Calculated properties

Ru2Sc7Te2 (Imm2), 99Ru nuclear gamma resonance (NGR) spectrum
functional: DFT-r2SCAN
ruthenium isomer shift referenced to metallic ruthenium: 0.25 mm/s
Ru quadrupole coupling constant: -0.80 mm/s
main component Vzz of the EFG tensor at Ru: -10.3 ×10²¹ V/m²
Ru quadrupolar asymmetry parameter ηQ: 0.89

CoRuScZr (P4mm), 99Ru nuclear gamma resonance (NGR) spectrum
functional: DFT-r2SCAN
ruthenium isomer shift referenced to metallic ruthenium: -0.02 mm/s
Ru quadrupole coupling constant: 0.13 mm/s
main component Vzz of the EFG tensor at Ru: 1.69 ×10²¹ V/m²
Ru quadrupolar asymmetry parameter ηQ: 0.00

NbPd2Ru (Pmma), 99Ru nuclear gamma resonance (NGR) spectrum
functional: DFT-r2SCAN
ruthenium isomer shift referenced to metallic ruthenium: -0.08 mm/s
Ru quadrupole coupling constant: -0.37 mm/s
main component Vzz of the EFG tensor at Ru: -4.78 ×10²¹ V/m²
Ru quadrupolar asymmetry parameter ηQ: 0.61

Gd2NaO6Ru (P21/c), 99Ru nuclear gamma resonance (NGR) spectrum
functional: DFT-r2SCAN
ruthenium isomer shift referenced to metallic ruthenium: 0.08 mm/s
Ru quadrupole coupling constant: 0.17 mm/s
main component Vzz of the EFG tensor at Ru: 2.15 ×10²¹ V/m²
Ru quadrupolar asymmetry parameter ηQ: 0.57

RuSc4Zn3 (P4/mmm), 99Ru nuclear gamma resonance (NGR) spectrum
functional: DFT-r2SCAN
ruthenium isomer shift referenced to metallic ruthenium: -0.04 mm/s
Ru quadrupole coupling constant: 0.42 mm/s
main component Vzz of the EFG tensor at Ru: 5.39 ×10²¹ V/m²
Ru quadrupolar asymmetry parameter ηQ: 0.00

Ca2N2Ru (C2/m), 99Ru nuclear gamma resonance (NGR) spectrum
functional: DFT-r2SCAN
ruthenium isomer shift referenced to metallic ruthenium: 0.02 mm/s
Ru quadrupole coupling constant: -1.16 mm/s
main component Vzz of the EFG tensor at Ru: -14.9 ×10²¹ V/m²
Ru quadrupolar asymmetry parameter ηQ: 0.36

RuRh (P-6m2), 99Ru Mössbauer spectrum
functional: DFT-r2SCAN
ruthenium isomer shift referenced to metallic ruthenium: -0.03 mm/s
Ru quadrupole coupling constant: 0.19 mm/s
main component Vzz of the EFG tensor at Ru: 2.47 ×10²¹ V/m²
Ru quadrupolar asymmetry parameter ηQ: 0.00

Co3RuSc2 (P63/mmc), 99Ru nuclear gamma resonance (NGR) spectrum
functional: DFT-r2SCAN
ruthenium isomer shift referenced to metallic ruthenium: 0.14 mm/s
Ru quadrupole coupling constant: -0.50 mm/s
main component Vzz of the EFG tensor at Ru: -6.42 ×10²¹ V/m²
Ru quadrupolar asymmetry parameter ηQ: 0.00

YRuPdGe2 (I-4m2), 99Ru Mössbauer spectrum
functional: DFT-r2SCAN
ruthenium isomer shift referenced to metallic ruthenium: -0.52 mm/s
Ru quadrupole coupling constant: -0.30 mm/s
main component Vzz of the EFG tensor at Ru: -3.85 ×10²¹ V/m²
Ru quadrupolar asymmetry parameter ηQ: 0.00

O4RuY (P21/c), 99Ru nuclear gamma resonance (NGR) spectrum
functional: DFT-r2SCAN
ruthenium isomer shift referenced to metallic ruthenium: 0.05 mm/s
Ru quadrupole coupling constant: 0.25 mm/s
main component Vzz of the EFG tensor at Ru: 3.28 ×10²¹ V/m²
Ru quadrupolar asymmetry parameter ηQ: 0.31

Y2RuIrIn (Imm2), 99Ru Mössbauer spectrum
functional: DFT-r2SCAN
ruthenium isomer shift referenced to metallic ruthenium: 0.00 mm/s
Ru quadrupole coupling constant: -0.38 mm/s
main component Vzz of the EFG tensor at Ru: -4.97 ×10²¹ V/m²
Ru quadrupolar asymmetry parameter ηQ: 0.23

B2CaRu3 (P6/mmm), 99Ru nuclear gamma resonance (NGR) spectrum
functional: DFT-r2SCAN
ruthenium isomer shift referenced to metallic ruthenium: -0.18 mm/s
Ru quadrupole coupling constant: 0.73 mm/s
main component Vzz of the EFG tensor at Ru: 9.42 ×10²¹ V/m²
Ru quadrupolar asymmetry parameter ηQ: 0.90

Bi2RuSn6 (P-62m), 99Ru nuclear gamma resonance (NGR) spectrum
functional: r²SCAN+rVV10
ruthenium isomer shift referenced to metallic ruthenium: -0.59 mm/s
Ru quadrupole coupling constant: -0.05 mm/s
main component Vzz of the EFG tensor at Ru: -0.59 ×10²¹ V/m²
Ru quadrupolar asymmetry parameter ηQ: 0.00

Ga3Ru4Sn (P4/mmm), 99Ru nuclear gamma resonance (NGR) spectrum
functional: DFT-r2SCAN
ruthenium isomer shift referenced to metallic ruthenium: -0.65 mm/s
Ru quadrupole coupling constant: -0.03 mm/s
main component Vzz of the EFG tensor at Ru: -0.41 ×10²¹ V/m²
Ru quadrupolar asymmetry parameter ηQ: 0.01

CaRuSb (P4/nmm), 99Ru nuclear gamma resonance (NGR) spectrum
functional: DFT-r2SCAN
ruthenium isomer shift referenced to metallic ruthenium: -0.62 mm/s
Ru quadrupole coupling constant: 0.06 mm/s
main component Vzz of the EFG tensor at Ru: 0.75 ×10²¹ V/m²
Ru quadrupolar asymmetry parameter ηQ: 0.00

GaMgRu (I4mm), 99Ru nuclear gamma resonance (NGR) spectrum
functional: DFT-r2SCAN
ruthenium isomer shift referenced to metallic ruthenium: -0.53 mm/s
Ru quadrupole coupling constant: 0.28 mm/s
main component Vzz of the EFG tensor at Ru: 3.62 ×10²¹ V/m²
Ru quadrupolar asymmetry parameter ηQ: 0.00